First-principles data

Within PET-OMAD-S+D3(BJ) (machine-learned potential), tetragonal ordered Cd0.25Hg0.75Br2 (space group No. 111) ((001) in-plane biaxial strain of +2%) is found to have a strain energy of 1.167 meV/atom and an average in-plane stress (tensile positive) of 0.314 GPa.
rhombohedral ordered Sn0.5Ge0.5Se (space group No. 166) (uniaxial strain ε = +2.4% along [11-20]) was studied in GGA-PBEsol, where its strain energy equals 3.097 meV/atom and its uniaxial stress (tension positive) equals 1.669 GPa.